1. Ag2GaAlO4 (#164), Sc incorporated on the Al sublattice, 1/4 substitution: DFT-PBE unit cell dimension a 3.020 Å, unit cell dimension c 12.44 Å, average nearest-neighbor distance at the 6-coordinate dopant site 2.097 Å, relative variation of the volume per atom 2.926 %
2. Ti2SeS (#44), neutral H at an interstitial site, 32-atom simulation cell, with respect to the elemental phases: DFT-r2SCAN energy of formation -0.14 eV
3. NiAuSn2 (#164), (11-20) slab, 6.3 Å thin film: DFT-PBE workfunction 4.26 eV
4. In3AlGaP5 (Cm), (010) surface, 6.0 Å film: AM05 calculated bandgap energy 0.56 eV
5. Mg2GeSiO6 (#146), neutral O self-interstitial, 40-atom host supercell: DFT-PBE maximum host-atom displacement Δr_max 0.832 Å
6. Ge2InSbTe5 (#156): r2SCAN+rVV10 unit cell dimension a 4.208 Å, unit cell dimension c 17.43 Å
7. HfZr2N3 (I4/mmm), (110) surface, 9.2 Å film: DFT-PBE E_surf 1.45 J/m2
8. Mg3CdZn2O6 (#8): DFT-PBEsol mean bond length at the Zn site for 4-fold coordination 1.995 Å